{"compound": "Li2TeO4 (lithium tellurate)", "space_group": "P4122", "system": "(100) surface", "method": "DFT (r2SCAN)", "surface energy [J/m2]": 0.56}
{"compound": "Nb2 O13 Se4(100)", "space_group": "Pc", "method": "r²SCAN+rVV10", "remark": "may be polar", "surface energy [J/m2]": 1.15}
{"compound": "O7 Sc2 Ti2(20-1)", "space_group": "C2/c", "method": "r²SCAN+U+rVV10", "surface energy [J/m2]": 1.20}
{"compound": "LaNi3Ge2", "space_group": "P63/mmc", "system": "(10-13) surface, no spin", "method": "DFT (r2SCAN)", "surface energy [J/m2]": 1.49}
{"compound": "NaScCl4", "space_group": "Pbcn", "system": "(111) surface", "method": "DFT (r2SCAN)", "surface energy [J/m2]": 0.19}
{"compound": "B2 O6 Sc1 Sm1(10-17)", "space_group": "R-3", "method": "DFT (r2SCAN)", "surface energy [J/m2]": 1.10}
{"compound": "Bi3 In4 Pb1(112)", "space_group": "I4/mcm", "method": "r²SCAN+rVV10", "remark": "perhaps lowered by a distortion", "surface energy [J/m2]": 0.49}
{"compound": "CaRh6As4", "space_group": "P-6m2", "system": "(10-11) surface", "method": "DFT (r2SCAN)", "surface energy [J/m2]": 1.32}
{"compound": "Co2Be3", "space_group": "Cmcm", "system": "(041) surface", "method": "DFT (r2SCAN)", "surface energy [J/m2]": 2.46}
{"compound": "As1 S3 Sc6(20-1)", "space_group": "P21/m", "method": "DFT (r2SCAN)", "surface energy [J/m2]": 0.96}
{"compound": "γ-zirconium monohydride(201)", "method": "DFT (r2SCAN)", "surface energy [J/m2]": 1.78}
{"compound": "orthorhombic magnesium silicon nitride(010)", "method": "r²SCAN+rVV10", "surface energy [J/m2]": 2.35}
{"compound": "CaMnSnO4", "space_group": "Imma", "system": "(121) surface", "method": "r²SCAN+U", "surface energy [J/m2]": 0.98}
{"compound": "Si1 Te1 Y2(10-14)", "space_group": "R-3m", "method": "r²SCAN+rVV10", "surface energy [J/m2]": 0.82}
{"compound": "Ca7 O2 Tl3(110)", "space_group": "Cmmm", "method": "r²SCAN+rVV10", "surface energy [J/m2]": 0.95}
{"compound": "Co1 Fe2 Mn6(111)", "space_group": "Amm2", "method": "DFT (r2SCAN)", "surface energy [J/m2]": 2.12}
{"compound": "SrB4O7 (strontium tetraborate)", "space_group": "Pmn21", "system": "(010) surface", "method": "DFT (r2SCAN)", "surface energy [J/m2]": 0.91}
{"compound": "Li2 O6 Te1 Zr1(01-12)", "space_group": "R3", "method": "DFT (r2SCAN)", "remark": "may be polar", "surface energy [J/m2]": 1.44}
{"compound": "Cu1 Mn2 O6(10-11)", "space_group": "P-31m", "method": "DFT (r2SCAN)", "surface energy [J/m2]": 0.69}
{"compound": "A15 Ti3Hg(211)", "space_group": "Pm-3n", "method": "DFT (r2SCAN)", "surface energy [J/m2]": 1.94}
{"compound": "cubic Laves phase YRh2(210)", "method": "DFT (r2SCAN)", "surface energy [J/m2]": 1.96}
{"compound": "Ti3SnC2 MAX phase(10-10)", "method": "DFT (r2SCAN)", "surface energy [J/m2]": 1.86}
{"compound": "NbMoC", "space_group": "Fdd2", "system": "(101) surface", "method": "DFT (r2SCAN)", "surface energy [J/m2]": 2.64}
{"compound": "Nb3 P1(110)", "space_group": "Pm-3n", "method": "DFT (r2SCAN)", "surface energy [J/m2]": 1.87}
{"compound": "Cd1 Cu2 In2 Se5(100)", "space_group": "Cm", "method": "DFT (r2SCAN)", "surface energy [J/m2]": 0.46}
{"compound": "Cu2 Hg1 Se3 Sn1 Te1(20-1)", "space_group": "Cm", "method": "r²SCAN+rVV10", "surface energy [J/m2]": 0.49}
{"compound": "Be1 Cu2 Ge1 Se4(001)", "space_group": "I-42m", "method": "DFT (r2SCAN)", "surface energy [J/m2]": 0.48}
{"compound": "BaLu2Te4", "space_group": "Pnma", "system": "(111) surface", "method": "DFT (r2SCAN)", "surface energy [J/m2]": 0.58}
{"compound": "Mn6 Rh1 Ru1(111)", "space_group": "P4/mmm", "method": "DFT (r2SCAN)", "surface energy [J/m2]": 2.09}
{"compound": "MnCr2S4 (manganese thiochromite)", "space_group": "C2/m", "system": "(101) surface", "method": "DFT (r2SCAN)", "surface energy [J/m2]": 0.69}
{"compound": "Al1 Mn2(001)", "space_group": "I4/mmm", "method": "DFT (r2SCAN)", "surface energy [J/m2]": 1.93}
{"compound": "Sc1 Tb1 Te1(001)", "space_group": "P4/nmm", "method": "r²SCAN+rVV10", "surface energy [J/m2]": 1.33}